Calculated properties

Within r2SCAN meta-GGA, an O atom (bonded to 2 In and 1 Zn; 3.36 Å from the defect) at an O vacancy (charge +2; the missing O was bonded to 1 In and 2 Ga; nearest metals Ga at 2.4 Å, Zn at 2.7 Å, Ga at 2.7 Å, In at 2.8 Å and Zn at 2.8 Å) in a-InGaZnO₄ (cooling rate 3 K/ps) (remark: such values missed their lab check; a learned potential made the glass) is found to have a quadrupole coupling C_Q of ¹⁷O of 4.96 MHz and a field-gradient asymmetry η of 0.24.